{"compound": "ordered In0.5Al1.5O3", "space_group": "R3, no. 146", "method": "MACE-MPA-0 (machine-learned potential)", "incompressibility [GPa]": 202}